Computed values

With DFT-LDA, we obtain for MnSbSe<sub>2</sub>I [#12] ((001)-layered antiferromagnetic order) a net magnetic moment of 0.00 μB/atom.
Calculations on AlCuMn<sub>2</sub> [#47] (+0.75% shear, axes [010] and [100]) with PBE+rVV10L yield a net magnetic moment of 1.35 μB/atom.